Compound & Symmetry & Case & Theory & Result \\
\hline
Al$_4$BN$_6$Y & P3m1, trigonal & pressurized to 6 GPa & DFT-LDA & mean electron effective mass 1.81 electron masses \\
Sn2Ge2SSe3 & Pm & +1.6% biaxial strain in the (001) plane & PBE0 & calculated smallest direct gap 1.976 eV \\